Calculated properties

HBr adsorbed on Ru(0001), with a quarter layer of O in hcp hollows (2×2), coverage 0.99 per nm², intact; RPBE (remark: not checked against measurements; at best metastable, as a reacted form is lower in r2SCAN+rVV10); adsorption energy, defined as E(adsorbate/surface) − E(surface) − E(free adsorbate) -0.13 eV
MFM capacitor at 0 V (ferroelectric: Pca21 HfO2 (111), both electrodes: Pt (111)), 6 cation layers thick, fcc Pt strained to match the film, abrupt interfaces, single domain, polarization referenced to cubic fluorite; r2SCAN+rVV10 (remark: not checked against measurements; an electrode reconstructed); internal electric field along the film normal (positive along the polarization) 0.8 MV/cm